First-principles data

N in place of O near the interface of amorphous SiO2 atop amorphous InGaZnO4 in model 2, z = 3.5 Å into amorphous InGaZnO4, with z = 0 at interface 1; HISS (remark: one site in one model; a metastable level in HSE06; the glass itself may hold the carrier; includes a wider rearrangement of the stack; an unsure charge correction; the same calculation in HSE06 missed its lab check); E_t − E_v (+5/+4), a-InGaZnO4: 3.21 eV; E_t − E_v (+3/+1), a-InGaZnO4: 3.06 eV
interstitial-type F defect near the boundary of non-crystalline Al2O3 on non-crystalline InGaZnO4, a-InGaZnO4, 6.3 Å from interface 2, bonding 2 In (charge +1) / 2 In + 1 Zn (charge -1); HSE06 (remark: one site in one model; a metastable level; involves a charge at which the stack's own anions bond to each other; this method missed its lab check); E_t − E_v (+1/0), a-InGaZnO4: 1.98 eV; E_c − E(+1/0), amorphous InGaZnO4: 0.65 eV; E_t − E_v (+1/0), a-Al2O3: 1.91 eV; E_c − E(+1/0), amorphous Al2O3: 3.53 eV